DFT results

* low quartz (silicon(IV) oxide), vacancy–boron defect pair (Va$_{\mathrm{O}}$–B$_{\mathrm{Si}}$), charge 0, spin 1/2, about C1 symmetry, nucleus: O with 2 Si at 1.61 to 1.62 Å, 1.62 Å from the atom with the most spin, the higher in isotropic coupling's size of 2 such: DFT-HSE06 atomic p spin population ρ$_p$ (PAW sphere) 0.035 electrons
* gas-phase reaction Hf(N(CH3)2)3Cp + SiH3NHSiH3 → Hf(N(SiH3)2)(N(CH3)2)2Cp + HN(CH3)2, second reactant: a molecular model of an imide bridge; surface modeled: silicon nitride: ωB97M-V//ωB97X-D3(BJ) (remark: not checked against measurements) activation enthalpy at 298 K relative to the separated reactants on the singlet surface 8.4 kJ mol⁻¹
* the gas-phase dissociation Ta(OMe)4 → Ta(OMe)3 + OCH3: PBE0-D3(BJ)//ωB97X-D3(BJ) (remark: not checked against measurements) bond dissociation energy D_0 3.77 eV
* β-trisilicon tetranitride, silicon-site vanadium, total spin moment of 2 μB in the -1 charge state and 3 μB in the -2 charge state: DFT-HSE06 (remark: such energies were too low in their lab check) vertical excitation energy from the defect level to the CBM, initial charge state -2 1.41 eV, vertical optical emission energy, defect to valence band, charge -2 before capture 4.35 eV, vertical absorption energy for exciting a valence band electron to the defect at charge -1 5.76 eV
* T-phase (P4mm) BaTiO$_3$ (001) layer between two grounded Pt (001) contacts, 17 cation layers, TiO$_2$-terminated, -3% biaxial strain, fcc Pt strained to match the film, abrupt interfaces, single domain: PBEsol with a finer k-mesh on r2SCAN+rVV10 geometries (remark: the same calculation in r2SCAN+rVV10 missed its lab check; a band edge is near the Fermi level in r2SCAN+rVV10, so carriers may spill into the film; includes any change in the interface's bonding) switching-induced shift of the electron injection barrier (P away from minus toward the electrode) 0.56 eV
* CH3C(CH2)N adsorbed on Si-terminated NiSi2(111): RPBE//rev-vdW-DF2 (remark: the same calculation in rev-vdW-DF2 missed its lab check) ΔE$_f$ (vs. CH$_4$(g), NH$_3$(g), H$_2$(g)) 3.79 eV
* an isolated pair of neutral Cu and Mo atoms, lowest electronic state found, head-on collision, by centre-of-mass energy: scalar-relativistic Hartree-Fock (remark: not checked against measurements) distance of closest approach r$_0$ at E = 3 eV 1.952 Å, distance of closest approach r$_0$ at E = 10 eV 1.627 Å, distance of closest approach r$_0$ at E = 30 eV 1.332 Å, distance of closest approach r$_0$ at E = 100 eV 1.043 Å, distance of closest approach r$_0$ at E = 300 eV 0.813 Å, distance of closest approach r$_0$ at E = 1000 eV 0.605 Å
* gas-phase dissociation LaMe3 → LaMe2 + CH3: ωB97M-V//ωB97X-D3(BJ) (remark: not checked against measurements) bond dissociation energy D_0 2.82 eV
* 4H-SiC (space group P63mc), B on C's site next to a vacancy of C, in the lowest form on its migration path: DFT-HSE06 (remark: a rival form or path lies close; not checked against measurements) relaxation volume of the defect with charge +1, electron chemical potential at the VBM 4.1 Å^3, relaxation volume ΔV$_{rel}$ of the +1 charge state, Fermi energy at the conduction band edge 4.4 Å^3
* aqueous conversion of [Ru(C2H3O3)(H2O)4]²⁺ (octahedral, doublet, ligand bound by 1 alcohol OH and 1 carboxyl O, protonated at coordinated alcohol O) to [Ru(C2H3O3)(H2O)5]²⁺ (octahedral, doublet, ligand bound by 1 alcohol O, protonated at carboxyl O), balanced by liquid water; ligand, in any protonation state: glycolate: PBE0-D3(BJ)/SMD//B3LYP-D4 with no outer waters (remark: not checked against measurements) standard Gibbs free energy change at 25 °C 14.9 kJ mol⁻¹
* single K atom on freestanding 1H-MoSe$_2$ monolayer with an Se divacancy formed by removing the top and bottom Se atoms of one column, adsorption configuration, supercell of 79 atoms excluding the adatom: HSE06+rVV10 on r2SCAN+rVV10 geometries highest occupied level relative to vacuum on the atom side -4.71 eV, energy of the lowest unoccupied state referenced to the atom-side vacuum level -3.55 eV
* bare Ir(111), reaction Pt(MeCp)Me3 → C9H15Pt* + H* (dissociative adsorption), 1.02 nm² cell: r2SCAN+rVV10 (remark: not checked against measurements) E$_{ads}$ of the unreacted molecule (negative = bound) -1.34 eV, reaction energy relative to the separated reactants -1.84 eV, energy of the product at the best site found, relative to the separated reactants -1.89 eV
* amorphous In-Ga-Zn oxide (In:Ga:Zn = 1:3:2), O vacancy holding one H (charge 0; as H on metal; the missing O was bonded to 3 Ga; nearest metals Ga at 1.7 Å, Ga at 2.0 Å, Ga at 2.1 Å, Ga at 3.4 Å and Ga at 3.6 Å): LAK on r2SCAN geometries (remark: not checked against measurements; a learned potential made the glass; this form is never the stable one in HSE06) standard deviation σ of the entire In, Ga and H hyperfine pattern in ESR 78.8 mT, standard deviation of the complete electron paramagnetic resonance line shape from hyperfine coupling to all indium, gallium and hydrogen nuclei but the single largest contributor 34.1 mT, spin-density participation ratio normalised to a cell of about 170 atoms 0.042
* MoCl(OH)⁻ formation by electron attachment to gas-phase MoOCl(OH) with loss of a neutral oxygen atom: CCSD(T)//ωB97X-D3(BJ) (remark: not checked against measurements; a large triples correction) thermochemical threshold at 0 K 5.26 eV
* benzotriazole adsorbed on bare Cu(111), 1.14 intact molecules per nm²: r2SCAN+rVV10 (remark: this method missed its lab check) adsorbate binding energy E$_b$ (more negative = stronger binding) -1.11 eV
* loss of one H atom from adsorbed SiHOCH(CH$_3$)$_2$ to the surface, forming SiOCH(CH$_3$)$_2$* and H*, on Si-terminated TiSi$_2$ (C54) (111): r2SCAN+rVV10//rev-vdW-DF2 (remark: not checked against measurements) reaction energy E$_{rxn}$, non-interacting separate adsorbates 0.16 eV
* gaseous CoCp(CO)(SMe2): PBE0-D3(BJ) (remark: a ground state's spin is unsure) shortest Co-C bond in the coordination sphere of the central atom 1.703 Å, longest Co–C distance from central atom to ligand 2.091 Å, r(Co-S) between the central atom and the ligand 2.140 Å, intrinsic atomic orbital partial charge on the central cobalt 0.53 e, Bader charge of the central Co atom 0.53 e
* periodic (110) heterostructure of rutile-structured TiO$_2$ and ZrO$_2$, repeated bilayer of 2 and 1 cation planes, free of stress, P$\bar{1}$ structure, ideal rutile basis ordered so that a ≤ b, constant-strain monodomain values at 0 K: DFT-PBEsol (remark: the same calculation in r2SCAN+rVV10 missed its lab check; the rutile cell can't hold a distortion that may lower it; undoped rutile TiO2 comes out much too soft) lowest principal value of the static dielectric constant κ 26.0, intermediate principal value of the static permittivity tensor 79.9, largest principal component of the total (electronic + ionic) static dielectric tensor 116
* B$_2$Ir$_3$Lu (space group P6/mmm): RPBE (remark: not checked against measurements; the lattice has imaginary phonons at 295 K in one or more functionals) S$_F$, summed over both spins 20.0 Å⁻², Fermi velocity averaged over the Fermi surface 5.96 ×10⁵ m/s, g(E$_F$), electronic density of states per atom at the Fermi level 0.322 states/(eV atom)
* polar orthorhombic ZrO$_2$ (space group 29) with cation-site Sc at 6.25% and compensating O vacancies on 1.56% of the O sublattice, (111) film with ε$_{xx}$ = ε$_{yy}$ = 0% in the film plane, one quasirandom Zr$_{30}$Sc$_2$O$_{63}$ supercell, monodomain, index 1 for the long axis, index 3 for the polarization direction relative to fluorite: r2SCAN+rVV10 (remark: not checked against measurements) second-order elastic constant C11 365 GPa, second-order elastic constant C22 380 GPa, second-order elastic constant C33 380 GPa, second-order elastic constant C23 128 GPa, second-order elastic constant C13 111 GPa, second-order elastic constant C12 146 GPa
* bare (100) face of TiN, reaction toluidine → C7H8N* + H* (by N-H scission, with the H going to the surface's N; toluidine = p-toluidine), A = 1.16 nm² per cell: r2SCAN+rVV10 (remark: this method missed its lab check on barriers) reaction barrier from the adsorbed state 0.91 eV, apparent activation energy relative to the separated reactants -0.61 eV
* the intermediate in the aqueous cleavage of the Ga-P bond of Ga(OH)2(H2O)-PH2 (a cluster model of GaP) by OH⁻, 1 further explicit water, etchant at 1 mol/L, hydrolysis; at this point: with the bond broken and no new group other than water on the metal: ωB97M-V/SMD//B3LYP-D4 charge of the central Ga in Knizia's intrinsic atomic orbital scheme 1.38 e, IAO charge on the leaving P -0.64 e
* otherwise clean Ge(001)-2×1, reaction PH2* → PH* + H* (decomposition of an adsorbed fragment; the group's H moves to a surface Ge atom that is three or more bonds from its site, and its P atom bonds to a surface Sn atom that is bonded to its site) at the two atoms of one dimer (Ge-PH2 and Sn-H), 2.56 nm² cell: rev-vdW-DF2//r2SCAN+rVV10 (remark: not checked against measurements) ΔE$_{rxn}$ 0.09 eV
* wurtzite AlN (space group P63mc), C on N's site next to a vacancy of N, charge -1, spin 1/2, about Cs symmetry, nucleus: C with 4 Al at 1.90 to 1.92 Å, part of the defect, 3.54 Å from the atom with the most spin: DD-PBE0 on HSE06 geometries carbon-13 contact hyperfine coupling -3.79 MHz, dipolar ¹³C hyperfine coupling constant T (A∥ = a$_{iso}$ + 2T) 0.10 MHz, Voronoi spin population of the atom -0.004 electrons